DFT results

RPBE run on C-doped Σ3(110) twist grain boundary in bcc tungsten, area per solute atom of 0.85 nm² (remark: the same calculation in r2SCAN missed its lab check) finished: impurity segregation energy at the preferred site with respect to an interstitial position in bulk W (negative = exothermic) = -1.47 eV